V_O defect in amorphous In-Ga-Zn oxide, In/Ga/Zn = 1/3/6 (32 electron-trapping sites sampled, Fermi level at the CBM) was studied in DFT-r2SCAN (remark: a learned potential made the glass; not checked against measurements), where its fraction of sites for which q = +2 is the stable charge state equals 66 % and its fraction of sites for which q = 0 is the stable charge state equals 34 %.
Within r²SCAN+rVV10, a free-standing (110) film of 8 cation layers cut from polar orthorhombic (Pca21) HfO2 (polar axis c, with 5 H2O taken up on each face per 36 Å² cell) (remark: not checked against measurements; some molecules are loosely bound and turn easily; sensitive to the arrangement of H) is found to have a mean d(cation–OH) for OH bonded to 3 cations on the face with higher E_vac of 2.24 Å, an average Bader charge of OH bonded to 3 cations on the surface with the higher vacuum level of -0.68 e, a mean Bader charge of H2O bound to no cations (at the face with the higher vacuum level) of -0.01 e, a ⟨d(H2O–cation)⟩ for H2O bound to 1 cation (higher-vacuum-level surface) of 2.21 Å and an average H2O Bader charge on the termination with the higher vacuum level (species bound to 1 cation) of 0.00 e.